DFT results

At the optB86b-vdW on r2SCAN geometries level, Na_Ti in hexagonal Ti5Si3 (titanium silicide) in P6_3/mcm (lowest-energy inequivalent site) (remark: not checked against measurements) shows a solution energy of Na relative to bulk Na and bulk Ti of 2.81 eV. According to r2SCAN+rVV10, the etch step *MoOF3 + *F → MoOF4(g) (the Mo is an adatom, and takes F from the terrace) on Mo(110) with 3.6 F/nm² on the terrace (lateral cell area of 1.12 nm²) (remark: not checked against measurements; other bonds change too) has a reaction energy to the separated products of 4.79 eV, a ΔE to the adsorbed final state, prior to desorption of 0.24 eV, a desorption energy (E_des) of the gas-phase product of 4.56 eV and a desorption energy of the gaseous product from its lowest adsorbed form found of 4.24 eV.